r2SCAN ΔSCF gives Cl on S's site next to a vacancy of S in 2H-WS2 (space group P63/mmc) (2H polytype, at the measured lattice, charge -1, atom: Cl with 3 W at 2.43 to 2.44 Å and 2 S at 3.10 Å, part of the defect) (remark: such values missed their lab check, which had only other elements) a Cl 2p XPS chemical shift vs. Cl on the S site (q = +1) of -1.13 eV, a Cl 2p initial-state CLS vs. Cl_S (q = +1) of -1.13 eV and a Cl 2p XPS shift due to final-state effects (referenced to chlorine substituting for sulfur in the +1 charge state) of 0.00 eV.

r2SCAN ΔSCF predicts that Cl on O's site next to Cl on O's site in alpha-Al2O3 (space group R-3c) (charge +2, atom: Cl with 3 Al at 2.11 to 2.29 Å, 1 Cl at 2.65 Å and 4 O at 2.67 to 2.72 Å, part of the defect) (remark: such values missed their lab check, which had only other elements) has a Cl 2p XPS chemical shift vs. Cl on the O site (q = +1) of -0.67 eV, a Cl 2p initial-state CLS vs. Cl_O (q = +1) of -0.65 eV and a Cl 2p XPS shift due to final-state effects (referenced to chlorine substituting for oxygen in the +1 charge state) of -0.02 eV.

r2SCAN ΔSCF gives a Cl–H defect pair (Cl_Se–Hᵢ) in 2H-tungsten(IV) selenide (2H polytype, at the measured lattice, charge 0, atom: Cl with 2 W at 2.54 Å and 2 Se at 2.93 Å, part of the defect) (remark: such values missed their lab check, which had only other elements) a Cl 2p XPS chemical shift vs. Cl on the Se site (q = +1) of -2.06 eV, a Cl 2p initial-state CLS vs. Cl_Se (q = +1) of -2.02 eV and a Cl 2p XPS shift due to final-state effects (referenced to chlorine substituting for selenium in the +1 charge state) of -0.04 eV.